Computed values

Q: What does PBEsol give for PbZnSeTe (No. 156)?
A: The theoretical min. direct gap is 1.362 eV.

Task: estimate the optB88-vdW result for GeSSe (No. 10) (remark: without LO-TO splitting).
Answer: highest Γ-point phonon frequency 324 cm⁻¹

Q: What does GFN1-xTB (tight binding) give for Co2Ni3Si10 (I4/mmm)?
A: The lowest optical-branch frequency at the BZ center (negative for an imaginary mode) is -62.42 cm⁻¹.

Task: estimate the HSE03 result for Li3PS2Se2 (No. 42).
Answer: theoretical min. direct gap 2.605 eV

Q: What does optB86b-vdW give for Au2AgSb (No. 38)?
A: The theoretical E_gap is 0.00 eV.

Task: estimate the optB88-vdW result for ordered Ta0.5Nb0.5Ir (No. 123) (+1.6% biaxial strain in the (001) plane).
Answer: V/N 16.3 Å³/atom

Task: estimate the PBE result for a 2D form of indium(I) bromide (InBr).
Answer: unit-cell parameter a 4.674 angstrom, average nearest-neighbour interatomic distance 3.026 angstrom and vertical height h between the lowest and highest atoms 3.407 angstrom

Q: What does PBEsol give for alpha-copper indium diselenide (+0.5% biaxial strain in the (001) plane)?
A: The strain-induced change in total energy is 0.194 meV atom⁻¹ and the average in-plane stress (σ_xx + σ_yy)/2 (tensile > 0) is 0.299 GPa.

Q: What does PBEsol give for VCrN2 (Pmm2) (on the lattice of NbCrN2)?
A: The mean density of states in a window of roughly ±0.2 eV centred on E_F is 0.504 states/eV per atom, the mean carrier speed at the Fermi energy is 2.456 10⁵ m/s, the spin polarization ratio near the Fermi energy is -4.47 % and the highest spin magnetic moment among all atomic sites is 0.375 Bohr magnetons.

Q: What does SevenNet-0 (machine-learned potential) give for YSc3InN5 (No. 160)?
A: The K_0 is 179 GPa.

Task: estimate the PET-OMAD-S (machine-learned potential) result for a 2D form of Sb2TaNbS8 (+0.5% biaxial strain in its plane) (remark: without LO-TO splitting).
Answer: highest Γ-point phonon frequency 339 cm⁻¹

Task: estimate the PBEsol result for Hf3WGe3Si5 (No. 3) (remark: doubtful: it includes the strain energy of another functional's geometry).
Answer: ΔH_f -0.46 eV per atom